According to PBEsol on HSE06 geometries, an O vacancy with added 2 F (charge 0; at the interface; nearest its centre are F at 1.0 Å, Hf at 1.6 Å and F at 1.7 Å) in a stack of (100)-oriented orthorhombic Hf$_{0.5}$Zr$_{0.5}$O$_{2}$ on amorphous SiO$_{2}$ (remark: atoms' shifts narrowly missed their lab check; one small model of the interface; the alloy is an ordered stand-in) has a defect-induced Zr 3d core-level binding-energy shift without final-state effects, for an individual atom 3.0 Å from the defect centre of 0.06 eV, a mean defect-induced chemical shift of the oxygen 1s binding energy (initial state, 2 atoms at 3.1 Å from the defect centre) of -0.23 eV, a defect-induced Si 2p core-level binding-energy shift without final-state effects, for an individual atom 3.2 Å from the defect centre of -0.06 eV, a defect-induced O 1s core-level binding-energy shift without final-state effects, for an individual atom 3.3 Å from the defect centre of -0.09 eV, a defect-induced initial-state O 1s binding-energy shift for one atom 3.4 Å from the defect center (lower-valued of 2 site types at that distance) of -0.37 eV and a change in O 1s binding energy on introducing the defect (initial-state model, single atom, higher in value of 2 kinds of site 3.4 Å from the defect centre) of -0.18 eV. At the r²SCAN+rVV10//rev-vdW-DF2 level, the reaction Ti(N(CH3)2)4(g) → Ti(s) + 4 HCN(g) + 2 H2(g) + 4 CH4(g) (remark: this method missed its lab check, putting depositions too far uphill) shows an electronic energy of reaction of 7.66 eV, a reaction free energy at 200 °C with each gas at 1 bar of 0.61 eV, a reaction free energy at 300 °C with each gas at 1 bar of -0.65 eV and a reaction free energy at 400 °C with each gas at 1 bar of -1.91 eV. According to PBEsol on HSE06 geometries, Sn on Si's site next to interstitial Co in diamond cubic Si in Fd-3m (charge +1, spin 1, about C2v symmetry, nucleus: Si with 3 Si at 2.34 to 2.37 Å, 1 Co at 2.49 Å and 1 Sn at 2.57 Å, 2.49 Å from the atom with the most spin, mean of 2 alike) has a spin-up minus spin-down electron count in the atom's Voronoi cell of 0.056 electrons. At the DFT-PBEsol level, N atoms dispersed at random in the lattice interstices of tetragonal TiAl in #123 (defect-to-lattice-site ratio 5.9:100) shows a typical N–N NN distance of 3.12 Å, a typical d$_{NN}$(N→Al) of 2.00 Å, a typical d$_{NN}$(N→Ti) of 2.03 Å, a typical Al–Al NN distance of 2.80 Å, a typical d$_{NN}$(Al→Ti) of 2.79 Å and a typical Ti–Ti NN distance of 2.80 Å. At the optB88-vdW//rev-vdW-DF2 level, CH3CH(CH3)OH adsorbed on Mo(110) precovered with 5.3 I per nm² (1.12 nm² cell) (remark: the same calculation in rev-vdW-DF2 missed its lab check on clean surfaces) shows an E$_{ad}$ (negative = bound) of -0.81 eV and a shift in adsorption energy vs. the clean surface (positive if weaker) of 0.27 eV. At the HSE06 ΔSCF on r²SCAN+rVV10 geometries level, a C atom (in C6H19HfInN3O2; bonded to 3 H and N; 1.3 Å above the adsorbate-free surface's top heavy atom) of the adsorbed product of the step In-O-H* + Hf(NMe2)4 → In-O-Hf(NMe2)3* + HNMe2 (earlier: InMe3 binds at O-H and loses Me as CH4, then H2O replaces the grafted group's Me with OH, releasing CH4 (twice)) on (101) surface of α-cristobalite SiO$_{2}$ with a single-silanol density of 4.9 nm⁻² (surface coverage 0.61 nm⁻²) (remark: not checked against measurements; the product may have lower forms) shows a carbon 1s core-electron binding-energy shift relative to C bonded to 3 H and N in gaseous Hf(NMe2)4, averaged over 8 such atoms of -0.02 eV. At the DFT (r2SCAN) level, a Si dangling bond (backed by two O and one Si) near the interface of SiO2 on Si(110) (1.4 Å into the amorphous SiO2 from interface 1, total charge 0, reaction: among the atoms of Si• + H2S, a step that breaks S-H and forms Si-H) (remark: one path at one site in one model; a more direct path may be much lower; the reactants have a lower arrangement; the products have a lower arrangement; only H's modes are counted; not checked against measurements) shows a ΔE$_{ZPE}$‡ (forward, H) of -0.086 eV, a forward-barrier shift from zero-point motion with deuterium of -0.061 eV, a ZPE(transition state) − ZPE(final state) for hydrogen of -0.089 eV, a ΔZPE of the reverse barrier with deuterium of -0.063 eV, a reaction ZPE change, products minus reactants, with ¹H of 0.003 eV and a zero-point energy correction to the reaction energy, with deuterium of 0.002 eV. According to DD-RSH-CAM, interstitial Si in zinc-blende CdTe in F-43m has a closest silicon–tellurium distance, charge state +2 of 2.78 Å and a closest silicon–cadmium distance, charge state 0 of 2.47 Å. According to r²SCAN on r²SCAN+rVV10 geometries, hexagonal 2H-MoS$_{2}$ (P63/mmc) with Mo sites 4.17% occupied by Re (7.7×10²⁰ dopants/cm³) (ordered uncharged dopants in a bulk layered crystal, r2SCAN+rVV10-optimized lattice of the undoped material, spin-orbit effects ignored) (remark: not checked against measurements) has an energy of the K conduction-band valley above the conduction-band minimum (undoped host) of 0.064 eV and a shift on doping of the K conduction valley relative to the conduction band minimum of -0.006 eV. At the binary-encounter-Bethe (BEB) theory on G0W0 levels//ωB97X-D3(BJ) level, gaseous InMe2(CH2SiMe3) (name: dimethyl(trimethylsilylmethyl)indium) (remark: not checked against measurements) shows an electron ionization (EI) cross-section peak energy of 70 eV. According to rev-vdW-DF2, a SiH$_{3}$SiH$_{2}$ adsorbate on Si-terminated Mo$_{3}$Si(110) bearing 14.8 F atoms nm⁻² (periodic surface cell of 1.35 square nanometres) (remark: the surface itself rearranges; the layer rearranges into a higher form than its reference, and a lower one may exist; the layer has a lower arrangement that the search missed; may include a further rebuilding of the surface) has a Bader net charge Q$_{ads}$ of 0.13 e, a change in work function due to adsorption of -0.91 eV and a top harmonic vibrational frequency of the adsorbed species of 2213 cm⁻¹. According to LAK on r²SCAN geometries, an O atom (bonded to 4 In at 2.07 to 2.33 Å) in amorphous In-Ga-Zn oxide (In:Ga:Zn = 2:1:1) (defect-free, quenched sample 8) (remark: such values missed their lab check; a learned potential made the glass; the sign means little, as η is near 1) has an oxygen-17 quadrupolar coupling C_Q of 1.15 MHz.